Formula; Space group; Theory; Remark; Net moment [μB/atom]
Al3BO6; Pmn2_1; r2SCAN; -; 0.00
CsYRu4As4; P4/mmm; PBE; -; 0.00
Lu3InSe5; P2_1/m; r2SCAN+rVV10; -; 0.00
Li2ZnCl4 (lithium zinc chloride); Fd-3m; r2SCAN; -; 0.00
half-Heusler LuPtBi; -; r2SCAN+rVV10; -; 0.00
KNdTe2; R-3m; r2SCAN+rVV10; 4f moments left out; 0.00
CaFeO3; Imma; r2SCAN; the magnetic order is undecided; 0.77
TlAlF6; R-3; r2SCAN+rVV10; -; 0.00
Ag3I2Cl; Cmcm; r2SCAN+rVV10; -; 0.00
LiBiO2; P-3m1; r2SCAN+rVV10; -; 0.00
L10 silver antimony ditelluride; -; r2SCAN+rVV10; -; 0.00
ZrSn2; Fddd; r2SCAN; -; 0.00
YBiCl6; R3; r2SCAN+rVV10; -; 0.00
Y2CI2; R-3m; r2SCAN+rVV10; -; 0.00
LuGe2; Cmcm; r2SCAN; -; 0.00
Pt3CuB; Pm-3m; r2SCAN; -; 0.00
ThIr3B2; P6/mmm; r2SCAN+rVV10; -; 0.03
CsCu3Au6; P-31m; PBE; -; 0.00
Rb2ZnSi2O6; C222_1; r2SCAN; -; 0.00
Ca3Sb4O13; R3m; r2SCAN; -; 0.00
Cs2Ag3Te2F; C2/m; r2SCAN+rVV10; -; 0.00
Ba2Si (dibarium silicide); Pnma; PBE; -; 0.00
Sc3Mg2Hf2Al13; P4/mmm; r2SCAN; -; 0.00
RbNaTl2OBr2; Imm2; rev-vdW-DF2; -; 0.00